ScPd7As2 (I4/mmm) | HSE06 hybrid DFT (remark: doubtful: it includes the strain energy of another functional's geometry) | enthalpy of formation -0.78 eV/atom
(001)-oriented LiCrGe₂O₆ surface (C2/c, monoclinic), slab thickness = 5.1 Å | r2SCAN+rVV10 | net spin moment 0.30 Bohr magnetons per atom
CuNbSe₃ (R3̄, rhombohedral) | PBEsol+DMFT | maximum dynamically screened moment of a d shell in the paramagnetic state 0.098 μ_B | maximum equal-time d-shell moment 1.696 μ_B | ratio of the quasiparticle effective mass to the band mass 1.045
(100)-oriented KBiO₂ surface (C2/c, monoclinic), slab thickness = 6.4 Å | DFT (PBEsol) | computed energy gap 2.29 eV
Hf4FeZn (P4/mmm) | DFT (PBEsol) | V/N 18.0 Å^3/atom
HgSnSe (P3m1), (11-20) surface, 4.1 Å film | TASK | computed minimum direct band gap 2.169 eV
RuCuAl (F4̄3m, cubic) | DFT (PBEsol) | enthalpy of formation 0.25 eV/atom
V₅Mo (P3̄m1, trigonal) | MS-B86bl | density of states within about 0.4 eV of the Fermi energy 1.396 states/eV per atom